Formula, Space group, Case, Functional, Result
γ-TiCu, P4/nmm, "(100) surface, 7.8 Å film", r2SCAN meta-GGA, mean density of states in a window of roughly ±0.2 eV centred on E_F 0.864 states/eV per atom
Hf3Nb2C2N3, "Imm2, no. 44", -, PET-OMat-S (machine-learned potential), incompressibility 259 GPa